Simulation summary

DFT-PBEsol run on (OH + H)/AlN(10-10) at full coverage (one OH atop each surface Al, one H atop each surface N), band of the Al-O stretch of OH bonded to Al (mixed with the motion of the slab's own bonds; one mode per cell) at the reacting site after the step O-H* + Hf(NMe2)4 → O-Hf(NMe2)3* + HNMe2, cell area 0.9 nm² (remark: the product may have lower forms) finished: ω_harm = 756 cm⁻¹
rev-vdW-DF2 run on Ni(CH2CHCH2)2* → Ni(CH2CHCH2)(CH2CCH2)* + H* on the Ni-terminated (100) surface of δ-Ni2Si (b < a < c setting) with 6.7 CH3/nm² preadsorbed, surface cell area 1.05 nm² (remark: this method missed its lab check on clean surfaces' barriers; the layer rearranges into a higher form than its reference, and a lower one may exist; it binds differently on the clean surface) finished: transition-state energy relative to that on the clean surface, both referenced to the gas phase = 2.75 eV
r2SCAN with a full core hole run on a-InZnO (In:Zn = 1:3), O atom (neighbours Zn at 1.93 Å (which has 4 O), Zn at 1.97 Å (4 O), In at 2.15 Å (5 O), In at 2.24 Å (6 O)), sample 6, generated by quenching, no defect introduced, smeared by 1 eV, energy axis anchored to the peak position measured for ZnO (remark: such values missed their lab check; a learned potential made the glass) finished: oxygen K-edge XAS onset (0.25 Mb cross-section threshold) = 532.39 eV, center of gravity of the O K-edge absorption from 528 to 548 eV = 538.17 eV, X-ray absorption peak energy Ep (O K edge, 1st of 2 peaks) = 534.6 eV, O K-edge absorption peak energy (2nd of 2 peaks) = 546.5 eV
r2SCAN+rVV10 run on Ir(111), with a quarter layer of O in fcc hollows (2×2), Cl atom (bonded to Ga; one of 2 alike) of intact adsorbed GaCl3, coverage 0.98 per nm² (remark: at best metastable, as a reacted form is lower) finished: interatomic distance between bonded Cl and Ga atoms = 2.12 Å, vertical position with respect to the top non-H surface atom prior to adsorption = 2.9 Å